Within B3LYP-D4/C-PCM with 12 explicit outer waters, the aqueous [Ni(NH3)2(H2O)4]³⁺ ion (octahedral, S = 1/2) is found to have a mean bond length from Ni to ammonia of 1.925 Å, a mean bond length from Ni to water of 2.038 Å, a number of hydrogen bonds donated to the outer waters of 13 and a number of hydrogen bonds accepted from the outer waters of 3.